{"formula": "Ta₂Fe₃Co", "sg": "P6₃/mmc", "case": "(101̄0) surface, 4.1 Å thick layer", "xc": "PBEsol", "surface energy [J/m2]": 3.37}
{"formula": "RuCrP₂", "sg": "Pmc2₁", "case": "(110) surface, 8.1 Å thick layer", "xc": "r2SCAN", "surface energy [J/m2]": 0.94}
{"formula": "Cs₆AlSb₃", "sg": "P2₁/m", "case": "(010) surface, 12.9 Å thick layer", "xc": "r2SCAN", "surface energy [J/m2]": 0.26}
{"formula": "YMoN₃", "sg": "Pmc2₁", "case": "(110) surface, 12.1 Å thick layer", "xc": "LDA", "remark": "doubtful: it includes the strain energy of another functional's geometry", "surface energy [J/m2]": 1.59}
{"formula": "Cs₂RbGaF₆", "sg": "Fm3̄m", "case": "(110) surface, 12.9 Å thick layer", "xc": "PET-OMat-S (machine-learned potential)", "surface energy [J/m2]": 0.30}
{"formula": "Sr₂NiH₅", "sg": "I4mm", "case": "(100) surface, 10.3 Å thick layer", "xc": "r2SCAN", "surface energy [J/m2]": 0.78}
{"formula": "ZrTiCu", "sg": "P4/nmm", "case": "(100) surface, 4.6 Å thick layer", "xc": "HSE06", "remark": "doubtful: it includes the strain energy of another functional's geometry", "surface energy [J/m2]": 2.06}
{"formula": "ScW", "sg": "P4/nmm", "case": "(100) surface, 11.2 Å film", "xc": "MACE-MPA-0 (machine-learned potential)", "surface energy [J/m2]": 1.91}
{"formula": "Ra₂GeO₄", "sg": "I4/mmm", "case": "(001) surface, 6.7 Å thick layer", "xc": "HSE06", "surface energy [J/m2]": 0.19}
{"formula": "wurtzite manganese selenide", "case": "(101̄0) surface, 10.8 Å thick layer", "xc": "SCAN+rVV10", "remark": "not the ground state; doubtful: it includes the strain energy of another functional's geometry", "surface energy [J/m2]": 0.52}
{"formula": "SrNi₅P₂", "sg": "Immm", "case": "(010) surface, 12.9 Å thick layer", "xc": "r2SCAN", "surface energy [J/m2]": 1.51}
{"formula": "Ba₃SnCl₂", "sg": "Immm", "case": "(001) surface, 13.7 Å thick layer", "xc": "PET-OMat-S (machine-learned potential)", "surface energy [J/m2]": 0.12}
{"formula": "MgYRh₄Sb₂", "sg": "R3̄m", "case": "(112̄0) surface, 8.9 Å thick layer", "xc": "PBEsol", "surface energy [J/m2]": 1.19}
{"formula": "MgBe₂Zn₂S₅", "sg": "R3m", "case": "(112̄0) surface, 5.5 Å thick layer", "xc": "r2SCAN", "surface energy [J/m2]": 0.54}
{"formula": "rutile VO2", "sg": "P42/mnm", "case": "(101) surface, 9.5 Å film", "xc": "HSE06", "remark": "doubtful: it includes the strain energy of another functional's geometry", "surface energy [J/m2]": 0.88}
{"formula": "Zr₂NbCN₂", "sg": "I4/mmm", "case": "(110) surface, 9.0 Å thick layer", "xc": "r2SCAN", "surface energy [J/m2]": 1.62}
{"formula": "LaRu₂GeSi", "sg": "I4mm", "case": "(100) surface, 6.3 Å thick layer", "xc": "r2SCAN+SOC", "remark": "doubtful: it includes the strain energy of another functional's geometry", "surface energy [J/m2]": 2.02}
{"formula": "Ag₂H₂F₅", "sg": "Immm", "case": "(100) surface, 7.1 Å thick layer", "xc": "PBEsol", "surface energy [J/m2]": 0.32}
{"formula": "Mg2ZrO4", "sg": "C2/m", "case": "(010) surface, 6.6 Å film", "xc": "r2SCAN+rVV10", "surface energy [J/m2]": 1.47}
{"formula": "HfPd₅Cu₂", "sg": "I4/mmm", "case": "(100) surface, 8.0 Å thick layer", "xc": "HSE06", "remark": "doubtful: it includes the strain energy of another functional's geometry", "surface energy [J/m2]": 1.66}
{"formula": "Nb₅Pd₄As₄", "sg": "I4/m", "case": "(110) surface, 14.8 Å thick layer", "xc": "r2SCAN", "surface energy [J/m2]": 1.43}
{"formula": "alpha-PbO2", "sg": "Pbcn", "case": "(010) surface, 14.8 Å film", "xc": "LDA", "remark": "doubtful: it includes the strain energy of another functional's geometry", "surface energy [J/m2]": 1.20}
{"formula": "Na2TlPO4", "sg": "I-42m", "case": "(100) surface, 14.1 Å film", "xc": "r2SCAN+D3(BJ)", "surface energy [J/m2]": 0.74}
{"formula": "In₂GaAlS₆", "sg": "C2/c", "case": "(010) surface, 7.8 Å thick layer", "xc": "PET-OMAD-S (machine-learned potential)", "surface energy [J/m2]": 0.29}
{"formula": "SmScO₃ (samarium scandate)", "sg": "Pnma", "case": "(100) surface, 8.6 Å thick layer", "xc": "PET-OMat-S (machine-learned potential)", "surface energy [J/m2]": 1.15}
{"formula": "Mg₂Zn₃SSe₄", "sg": "Cm", "case": "(010) surface, 8.1 Å thick layer", "xc": "PET-OMat-S (machine-learned potential)", "surface energy [J/m2]": 0.37}
{"formula": "Ru₃Rh", "sg": "Imm2", "case": "(100) surface, 5.4 Å thick layer", "xc": "HSE06", "remark": "doubtful: it includes the strain energy of another functional's geometry", "surface energy [J/m2]": 3.43}
{"formula": "TaAs₂ (tantalum diarsenide)", "sg": "I4/mmm", "case": "(101) surface, 9.5 Å thick layer", "xc": "PBEsol", "surface energy [J/m2]": 0.89}
{"formula": "Fe₇Co", "sg": "P6̄m2", "case": "(112̄0) surface, 4.9 Å thick layer", "xc": "EAM (force field)", "surface energy [J/m2]": 1.71}
{"formula": "Pd₂B", "sg": "Pnnm", "case": "(110) surface, 3.5 Å thick layer", "xc": "PBEsol", "surface energy [J/m2]": 1.59}
{"formula": "TiV₅", "sg": "Cmmm", "case": "(100) surface, 4.3 Å thick layer", "xc": "MEAM (force field)", "remark": "doubtful: this method may have relaxed the cell to another structure than the given one", "surface energy [J/m2]": 2.21}
{"formula": "Hf2InB2", "sg": "Cmmm", "case": "(110) surface, 12.1 Å film", "xc": "r2SCAN+SOC", "surface energy [J/m2]": 2.25}